Calculated properties

ordered Hf0.5Zr0.5O2 in Pc, No. 7, tantalum replacing hafnium adjacent to yttrium replacing hafnium, ordered alloy by HSE (remark: some electrons of Ta_Hf–Y_Hf(-4) may be the host's own) => M_tot (q = -4) 0 μ_B
monoclinic hafnia, sulfur replacing oxygen adjacent to tin replacing hafnium by HSE (remark: a level of S_O–Sn_Hf may be missing) => M_tot (q = +4) 0 μ_B, M_tot (q = +2) 0 μ_B, M_tot (q = 0) 0 μ_B, M_tot (q = -2) 0 μ_B